Computed values

When Ti/Ta(110) (single adatom) is calculated with r2SCAN+rVV10 (remark: functionals disagree on its spin), the distance to the nearest Ta atom (at its lowest site) is 2.64 Å, the height above the clean surface's outermost atom (at its lowest site) is 1.98 Å, the Bader charge (at its lowest site) is 0.54 e and the magnitude of its Hirshfeld spin moment (at its lowest site) is 1.63 μB.